Simulation summary

compound  system  theory  C 2p character of the excess-electron orbital in the fragmented anion [%]  Cr 3d character of the excess-electron orbital in the fragmented anion [%]  O 2p character of the excess-electron orbital in the fragmented anion [%]  proportion of the fragmented anion's extra-electron orbital not accounted for by shells occupied in the isolated atoms [%]  r.m.s. radius of the captured electron's orbital in the anion after dissociation [Å]
gaseous Cr(CO)5(OH2)  name: aquapentacarbonylchromium  ωB97M-V//ωB97X-D3(BJ)  38  29  21  5  2.0